According to MACE-MPA-0+D3(BJ) (machine-learned potential), LiO2Br (space group Cmcm) has a lowest Γ-point phonon frequency excluding acoustic modes (imaginary reported as negative) of 68.69 cm-1.